amorphous In-Ga-Zn oxide (In:Ga:Zn = 1:2:1), O atom (bonded to 2 In and 1 Ga; 3.41 Å from the defect) at an O vacancy holding two H (charge +2; as one H on metal and a hydroxyl; the missing O was bonded to 2 In, 1 Ga and 1 Zn; nearest metals Zn at 2.0 Å, In at 2.2 Å, In at 2.3 Å, Ga at 2.5 Å and In at 3.4 Å) | LAK on r2SCAN geometries (remark: such values missed their lab check; a learned potential made the glass) | quadrupole coupling C_Q of ¹⁷O 4.47 MHz
InP (110) surface, no adsorbates, etch step *InCl2 + Cl2(g) → *InCl2-Cl + Cl (on 1 P), where Cl is shared with In (Cl2 splitting its Cl-Cl bond; once the site has reacted with 2 Cl2), lateral cell area of 1.47 nm² | rev-vdW-DF2//r2SCAN+rVV10 (remark: not checked against measurements; the reference surface relaxed to a lower form) | reaction energy (from the separated reactants to the product) -2.56 eV